Computed values

DFT-r2SCAN run on amorphous oxide of In and Ga in the atomic ratio 1:5, O atom (bonded to 2 Ga at 1.78 to 1.80 Å), defect-free, melt-quenched sample 3 (remark: such values missed their lab check; a learned potential made the glass) finished: ¹⁷O quadrupolar coupling constant C_Q = 4.47 MHz, quadrupole asymmetry parameter η = 0.77
DFT-HSE06 run on H_i close to the Ge(001)–Al2O3 boundary, interface 2, lower Ge (001) face/Al2O3, 7.0 Å on the Ge side, 2 Ge coordination for charge +1, 1 Ge coordination for charge -1 (remark: one site in one model; a metastable level; this method missed its lab check) finished: +1/0 trap level above the germanium valence band edge = 0.55 eV, CTL (+1/0) depth below the Ge CBM = 0.11 eV, thermodynamic charge-state transition energy (+1/0) measured from the valence band top of amorphous Al2O3 = 2.81 eV, depth of the (+1/0) defect level below the conduction band edge of amorphous Al2O3 = 2.63 eV, 0/-1 trap level above the germanium valence band edge = 0.08 eV, CTL (0/-1) depth below the Ge CBM = 0.58 eV
RPBE//rev-vdW-DF2 run on SiH4(ads) → SiH3(ads) + H(ads) on Mo3Si(110) (Si termination, I precoverage 6.7 nm⁻²), supercell area of 1.35 nm² (remark: an adsorbed state may be short-lived; the layer rearranges into a higher form than its reference, and a lower one may exist) finished: activation barrier relative to the adsorbed reactant = 1.52 eV
r2SCAN+rVV10 run on single Ag adatom at a type-A step edge (square microfacet) of Cu(111) finished: d_NN(Cu) at the step foot = 2.59 angstrom, q_Bader at the step foot = -0.02 e, magnitude of the Hirshfeld spin moment at the step's foot = 0.00 μ_B
DFT-r2SCAN run on amorphous oxide of In and Ga in the atomic ratio 1:1, In atom (bonded to 5 O; 3.86 Å from the defect) at interstitial H (charge -1; as a hydroxyl; nearest metals In at 2.4 Å, Ga at 2.6 Å, In at 2.8 Å, Ga at 3.1 Å and Ga at 3.3 Å) (remark: not checked against measurements; a learned potential made the glass; metals trap two of the electrons, and in HSE06 such forms are almost never as stable as charge +1; without the cell's charged background, about 0.2 eV higher per unit of positive charge; with the core hole its sign may differ) finished: In 1s binding energy shift in the initial-state approximation, relative to the In mean in the pristine film = 0.23 eV, initial-state contribution to the In 1s binding energy shift, referenced to the same atom with no defect present = 0.03 eV
optB88-vdW//rev-vdW-DF2 run on reaction ZrCp2* → Zr(cyclo[CCHCHCHCH])(Cp)* + H* on Al-terminated D023-ZrAl3(110) (remark: this method puts whole depositions too far uphill; an adsorbate's ring lies on the surface, and has nearly left its metal) finished: Δ_rE for separately adsorbed species = -0.37 eV
DFT-r2SCAN run on (2×1)-reconstructed silicon (100) surface with one hydrogen atom bonded to each dimer atom, recoil ejection of H from the surface, velocity given to the outermost H atom at 50° from the outward normal, random unshadowed azimuth, 1 H-Si bond to the surface, 1.18 nm² cell, T = 0 K (remark: this method missed its lab check on differences between elements' cohesive energies) finished: energy to remove a neutral H atom to infinity without relaxation = 3.51 eV
optB88-vdW//rev-vdW-DF2 run on the reaction SiH4* + Cl* → SiH3* + HCl* on Si-terminated tetragonal WSi2(112) precovered with 8.0 Cl per nm², 1.24 nm² cell (remark: the same calculation in rev-vdW-DF2 missed its lab check on clean surfaces' barriers; the layer has a lower arrangement that the search missed; the barrier may be too high, as the path starts above the reactants' lowest state; the surface itself rearranges; the layer rearranges into a higher form than its reference, and a lower one may exist; may include a further rebuilding of the surface) finished: transition-state energy relative to that on the clean surface, both referenced to the gas phase = 1.47 eV